Simulation summary

r2SCAN+rVV10 gives a gain peak (mostly the symmetric C-H stretch of CH2 bonded to two C) in the infrared difference spectrum (after less before, reacting groups only, field normal to the surface, 20 cm-1 line width) of the step O-H* + O-Si(nPr)Cl2* → (O)2Si(nPr)Cl* + HCl (earlier: Si(nPr)Cl3 binds at O-H and loses Cl as HCl) on amorphous SiO2 with a surface OH density of 4.1 nm⁻² (simulation cell of 1.5 nm²) (remark: such values missed their lab check in r2SCAN+rVV10; one small patch, and a learned potential made the glass; the product may have lower forms) a harmonic vibrational frequency of 3020 cm⁻¹.